DFT results

[ωB97M-V/SMD//B3LYP-D4 with no outer waters] aqueous [RuO2(C4H4O6)(H2O)], trigonal bipyramidal, triplet, ligand bound by 1 alcohol O and 1 carboxyl O, protonated at alcohol O and carboxyl O; ligand, in any protonation state: L-tartrate: Ru IAO atomic charge = 1.77 e, ligand IAO charge, L-tartrate = -0.97 e, mean IAO charge per oxido ligand = -0.51 e, IAO charge on the water ligand = 0.22 e, max q_IAO(H) = 0.455 e, N_α − N_β on Ru = 0.87